{"compound": "FePt₂Ni₆", "space_group": "C2/m, monoclinic", "method": "EAM (force field)", "bulk modulus K [GPa]": 183}
{"compound": "BaSrTl₂I₆", "space_group": "R3, rhombohedral", "method": "GGA-PBEsol", "bulk modulus K [GPa]": 15}
{"compound": "Au₄Li₃", "space_group": "Immm, orthorhombic", "method": "r²SCAN", "bulk modulus K [GPa]": 76}
{"compound": "Ga2GeSe", "space_group": "I-42d", "method": "GGA-PBEsol", "bulk modulus K [GPa]": 57}
{"compound": "PdNi₂B", "space_group": "Cmcm, orthorhombic", "method": "GGA-PBEsol", "bulk modulus K [GPa]": 237}
{"compound": "Sc₂Zr₂Fe₂SiGe₃", "space_group": "Cm, monoclinic", "method": "MACE-MPA-0 (machine-learned potential)", "bulk modulus K [GPa]": 121}
{"compound": "Ba2La4Sb3O2", "space_group": "I4/mmm", "method": "GGA-PBEsol", "bulk modulus K [GPa]": 55}
{"compound": "Co₆Pt₂Ni", "space_group": "C2/m, monoclinic", "method": "PET-OMat-S (machine-learned potential)", "bulk modulus K [GPa]": 162}
{"compound": "TaRuCo", "space_group": "P63/mmc", "method": "GGA-PBEsol", "bulk modulus K [GPa]": 283}
{"compound": "Ti3TaNb2Ge4", "space_group": "Amm2", "method": "PET-OMat-S (machine-learned potential)", "bulk modulus K [GPa]": 156}
{"compound": "Sc₂In₂GaN₅", "space_group": "Immm, orthorhombic", "method": "SevenNet-l3i5 (machine-learned potential)", "bulk modulus K [GPa]": 189}
{"compound": "Ba₃PbTi₂Nb₂O₁₂", "space_group": "I4mm, tetragonal", "method": "MACE-MPA-0 (machine-learned potential)", "bulk modulus K [GPa]": 141}
{"compound": "TiTcPtAl", "space_group": "F-43m, cubic", "method": "GGA-PBEsol", "bulk modulus K [GPa]": 224}
{"compound": "Cs₄Se₂Te₃S", "space_group": "P1, triclinic", "method": "MACE-MPA-0 (machine-learned potential)", "bulk modulus K [GPa]": 10}
{"compound": "IrRhPt4Al8", "space_group": "P2/m", "method": "GGA-PBEsol", "bulk modulus K [GPa]": 178}
{"compound": "Mg4IrNiIn2", "space_group": "P-6m2", "method": "HSE", "bulk modulus K [GPa]": 81}